r2SCAN run on Al-terminated CsCl-type RuAl(100) under a thin melt-quenched TiN layer, layer of 44 atoms per nm², mean of 2 samples, 142 Å² surface cell (remark: not checked against measurements; a learned potential made the layer; so thin a layer can crystallize, which makes the result depend on the cell; a wider cell would probably scatter more) finished: fraction of reflected electrons that keep their in-plane wavevector = 0.58, fraction of electrons reflected into another band = 0.26
r2SCAN run on fcc Rh(100) roughened by a half-monolayer strip of its own atoms between two straight steps, step spacing ≈ 13.4 Å, surface cell area 72 Å² (remark: not checked against measurements) finished: fraction of reflected electrons that keep their in-plane wavevector = 0.41, fraction of electrons reflected into another band = 0.33
r2SCAN run on fluorite CoSi2(110) with a flat, clean surface, cell cross-section parallel to the surface: 120 Å² (remark: not checked against measurements; the bare face reconstructs in this cell) finished: fraction of reflected electrons that keep their in-plane wavevector = 0.95, fraction of electrons reflected into another band = 0.31
r2SCAN run on Si-terminated fluorite NiSi2(111) under a thin melt-quenched Al2O3 layer, 50 at./nm² overlayer, 2-sample average, terminating plane 0.78 Å above the next (Ni) plane as cut, in-plane cell area 151 Å² (remark: not checked against measurements; a learned potential made the layer) finished: fraction of reflected electrons that keep their in-plane wavevector = 0.67, fraction of electrons reflected into another band = 0.33
r2SCAN run on single Ta adsorbate per surface cell on the (110) surface of CsCl-type IrAl, cell cross-section parallel to the surface: 101 Å² (remark: not checked against measurements; a wider cell would probably scatter more) finished: fraction of reflected electrons that keep their in-plane wavevector = 0.85, fraction of electrons reflected into another band = 0.08
r2SCAN run on bcc Mo(110) with 8.0 × 10¹⁴ atoms/cm² of randomly deposited F after a post-deposition anneal, mean of 2 realizations, slab cross-section 112 Å² (remark: not checked against measurements) finished: fraction of reflected electrons that keep their in-plane wavevector = 0.46, fraction of electrons reflected into another band = 0.34
r2SCAN run on L12 Al3Zr(111) with one adsorbed C atom per cell, 116 Å² surface cell (remark: not checked against measurements; a wider cell would probably scatter more) finished: fraction of reflected electrons that keep their in-plane wavevector = 0.66, fraction of electrons reflected into another band = 0.21
r2SCAN run on fcc Cu(100) with an ordered adlayer of one O atom per two primitive surface cells, c(2×2) pattern, 13 Å² surface cell (remark: not checked against measurements; the layer's order was imposed) finished: fraction of reflected electrons that keep their in-plane wavevector = 0.93, fraction of electrons reflected into another band = 0.00
r2SCAN run on Al-terminated θ-CuAl2(001) with one adsorbed Cl atom per cell, 144 Å² surface cell (remark: not checked against measurements) finished: fraction of reflected electrons that keep their in-plane wavevector = 0.91, fraction of electrons reflected into another band = 0.18
r2SCAN run on Al-terminated CsCl-type NiAl(111) under a thin melt-quenched Al2O3 layer, layer loading 51 atoms per square nanometre, mean of 2 model structures, 128 Å² cell in plane (remark: not checked against measurements; a learned potential made the layer) finished: fraction of reflected electrons that keep their in-plane wavevector = 0.49, fraction of electrons reflected into another band = 0.14
r2SCAN run on Ru/RuAl(110) (thin melt-quenched Ru on a substrate of CsCl type), layer loading 32 atoms per square nanometre, mean of 2 model structures, 101 Å² cell in plane (remark: not checked against measurements; a learned potential made the layer; so thin a layer can crystallize, which makes the result depend on the cell) finished: fraction of reflected electrons that keep their in-plane wavevector = 0.67, fraction of electrons reflected into another band = 0.41
r2SCAN run on D022 Al3Hf(112) with one adsorbed H atom per cell, cell cross-section parallel to the surface: 116 Å² (remark: not checked against measurements) finished: fraction of reflected electrons that keep their in-plane wavevector = 0.74, fraction of electrons reflected into another band = 0.29
r2SCAN run on bcc W(100) roughened by 0.75 monolayer of its own atoms on random lattice sites, mean of 2 realizations, slab cross-section 161 Å² (remark: not checked against measurements; the bare face reconstructs in this cell) finished: fraction of reflected electrons that keep their in-plane wavevector = 0.38, fraction of electrons reflected into another band = 0.38
r2SCAN run on fluorite AuAl2(110) under a thin melt-quenched SiO2 layer, layer of 39 atoms per nm², mean of 2 samples, 153 Å² surface cell (remark: not checked against measurements; a learned potential made the layer; the bare face reconstructs in this cell) finished: fraction of reflected electrons that keep their in-plane wavevector = 0.34, fraction of electrons reflected into another band = 0.49
r2SCAN run on body-centred cubic molybdenum (110) substrate with a thin melt-quenched TiN coating, layer loading 45 atoms per square nanometre, mean of 2 model structures, 112 Å² cell in plane (remark: not checked against measurements; a learned potential made the layer; so thin a layer can crystallize, which makes the result depend on the cell) finished: fraction of reflected electrons that keep their in-plane wavevector = 0.28, fraction of electrons reflected into another band = 0.43
r2SCAN run on hcp Ru(11-20) under a thin melt-quenched Ta layer, layer of 26 atoms per nm², mean of 2 samples, 80 Å² surface cell (remark: not checked against measurements; a learned potential made the layer; so thin a layer can crystallize, which makes the result depend on the cell) finished: fraction of reflected electrons that keep their in-plane wavevector = 0.74, fraction of electrons reflected into another band = 0.40